Simulation summary

According to DFT-r2SCAN, a sheet of Cd1 Se2 Sn1 (uniaxial Δa/a0 = +3% at fixed transverse dimensions, with a the shortest lattice vector) (remark: doubtful) has an IP of 5.69 eV.
At the DFT-PBE level, a sheet of Bi4SeTe5 (+2% uniaxial strain along a shortest lattice vector, other dimensions held) (remark: doubtful) shows an IP of 5.69 eV.
At the DFT-r2SCAN level, a sheet of elemental phosphorus shows an IP of 5.21 eV.
According to DFT-HSE06, a sheet of Sn3Se5S (+2% biaxial strain in its plane) (remark: doubtful: the k-points may have missed a band edge, or a crossing of bands) has an IP of 6.96 eV.
According to DFT-HSE06, a sheet of As1 Bi2 Sb1 Se3 Te3 (remark: doubtful) has an IP of 5.74 eV.
According to DFT-PBEsol, a sheet of Hf1 Pt1 Se4 has an IP of 5.07 eV.
According to DFT-HSE06, a sheet of platinum ditelluride has an IP of 5.09 eV.
According to PW91, a sheet of plumbous oxide (fixed SnO cell) has an IP of 4.76 eV.
At the HSE06@PBE level, a sheet of BiSbTe3 shows an IP of 5.24 eV.
According to DFT-r2SCAN, a sheet of GeSnSe4 (+1.6% biaxial strain in its plane) has an IP of 6.28 eV.
At the DFT-PBEsol level, a sheet of anhydrous magnesium chloride shows an IP of 8.22 eV.
At the DFT-PBE level, a sheet of SnTe shows an IP of 4.26 eV.